First-principles data

Si dangling bond (backed by three O) with added S near the interface of SiO2 on Si(001), depth in a-SiO2 = 3.1 Å, relative to interface 1
functional: DFT-HSE06
remark: one site in one model; the site was built around H, so may be tight; a lower structure may be missing; not checked against measurements
passivation reaction energy (negative if exothermic) exchanging atoms with orthorhombic S8 (Fermi level at mid-gap of Si): -1.51 eV
passivation reaction energy (negative if exothermic) from H2S, releasing H2 (Fermi level at mid-gap of Si): -1.08 eV

oxygen vacancy with incorporated sulfur near the interface of amorphous SiO2 on amorphous InGaZnO4, model 2, depth in a-InGaZnO4 = 2.3 Å, relative to interface 1
functional: DFT-HSE06
remark: one site in one model; the defect moves or rebonds away from this site; an unsure charge correction; a lower structure may be missing; includes a wider rearrangement of the stack; not checked against measurements
passivation reaction energy (negative if exothermic) exchanging atoms with orthorhombic S8 (Fermi level at mid-gap of amorphous InGaZnO4): 1.97 eV
passivation energy by reaction with H2S and release of H2, negative if exothermic, Fermi level at midgap of amorphous InGaZnO4: 2.40 eV

N vacancy complexed with added sulfur near the interface of a Si3N4 film with its Si(001) substrate, z = 0.1 Å into Si, with z = 0 at interface 1
functional: DFT-HSE06
remark: one site in one model; not checked against measurements
passivation reaction energy (negative if exothermic) exchanging atoms with orthorhombic S8 (Fermi level at mid-gap of Si): -3.14 eV
passivation reaction energy (negative if exothermic) from H2S, releasing H2 (Fermi level at mid-gap of Si): -2.71 eV

O vacancy with added S near the amorphous HfO2/amorphous InGaZn4O7 interface, depth in a-HfO2 = 0.2 Å, relative to interface 1
functional: DFT-HSE06
remark: one site in one model; the defect moves or rebonds away from this site; a lower structure may be missing; includes a wider rearrangement of the stack; not checked against measurements
passivation reaction energy (negative if exothermic) exchanging atoms with orthorhombic S8 (Fermi level at mid-gap of amorphous InGaZn4O7): -0.45 eV
passivation energy by reaction with H2S and release of H2, negative if exothermic, Fermi level at midgap of amorphous InGaZn4O7: -0.03 eV

O vacancy with added S near the amorphous Al2O3/amorphous InGaZnO4 interface, depth in a-InGaZnO4 = 1.5 Å, relative to interface 1
functional: HISS
remark: one site in one model; a nearby site is lower; a lower state of another sort isn't counted; a lower structure may be missing; not checked against measurements
passivation reaction energy (negative if exothermic) exchanging atoms with orthorhombic S8 (Fermi level at mid-gap of amorphous InGaZnO4): -0.45 eV
passivation energy by reaction with H2S and release of H2, negative if exothermic, Fermi level at midgap of amorphous InGaZnO4: 0.05 eV

O vacancy with added S near the amorphous Al2O3/amorphous In3GaZn2O8 interface, depth in a-Al2O3 = 0.4 Å, relative to interface 1
functional: DFT-r2SCAN
remark: one site in one model; a lower structure may be missing; not checked against measurements
passivation reaction energy (negative if exothermic) exchanging atoms with orthorhombic S8 (Fermi level at mid-gap of amorphous In3GaZn2O8): 1.88 eV
passivation energy by reaction with H2S and release of H2, negative if exothermic, Fermi level at midgap of amorphous In3GaZn2O8: 2.16 eV

near-interfacial (V_O + S) defect in the a-Al2O3/bixbyite In2O3(001) heterostructure, depth in a-Al2O3 = 0.1 Å, relative to interface 1
functional: DFT-HSE06
remark: one site in one model; a nearby site is lower; a lower state of another sort isn't counted; a lower structure may be missing; not checked against measurements
passivation reaction energy (negative if exothermic) exchanging atoms with orthorhombic S8 (Fermi level at mid-gap of bixbyite In2O3): 1.72 eV
passivation reaction energy (negative if exothermic) from H2S, releasing H2 (Fermi level at mid-gap of bixbyite In2O3): 2.14 eV

O vacancy with added S near the amorphous HfO2/amorphous InGa3Zn2O8 interface, depth in a-InGa3Zn2O8 = 0.7 Å, relative to interface 1
functional: DFT-HSE06
remark: one site in one model; a nearby site is lower; a lower state of another sort isn't counted; a lower structure may be missing; includes a wider rearrangement of the stack; not checked against measurements
passivation reaction energy (negative if exothermic) exchanging atoms with orthorhombic S8 (Fermi level at mid-gap of amorphous InGa3Zn2O8): -1.86 eV
passivation energy by reaction with H2S and release of H2, negative if exothermic, Fermi level at midgap of amorphous InGa3Zn2O8: -1.43 eV